With r2SCAN-D4//PBE0-D3(BJ), we obtain for the gas-phase reaction MeCpH → cyclo[C(CH2)CH2CHCHCH] + H (MeCpH: 1-methylcyclopentadiene) (remark: not checked against measurements) a reaction enthalpy at 298 K of 313.7 kJ/mol.
Calculations on the recoil ejection of Pd from the surface of clean (110)-oriented palladium surface (kick along the outward normal to the Pd atom, which has 7 Pd-Pd bonds to the surface and is outermost, 0.86 nm² cell at 0 K, one trajectory after a recoil of 5.061 eV) with r2SCAN molecular dynamics yield a site-projected magnetic moment of the Pd (atomic spheres) at 196.98 fs of 0.10 Bohr magnetons and a site-projected magnetic moment of the Pd (atomic spheres) at 250.98 fs of 0.04 Bohr magnetons.
With r2SCAN+rVV10, we obtain for antipolar orthorhombic (Pbca) Hf0.5Zr0.5O2 with C on 12.5% of the cation sites (stress-free, one quasi-random Hf14Zr14C4O64 cell) (remark: not checked against measurements) an energy referenced to the polar Pca21 structure of -16.0 meV per formula unit.
Calculations on GaCl3 adsorbed on bare CoSi2(111), ending in a Si-Co-Si trilayer (coverage 0.91 per nm², intact) with rev-vdW-DF2 (remark: partly dissociated, with a bond stretched by over 18%; at best metastable, as a reacted form is lower in r2SCAN+rVV10) yield a shortest interfacial Ga-Co bond, adsorbate Ga to substrate Co of 2.31 Å.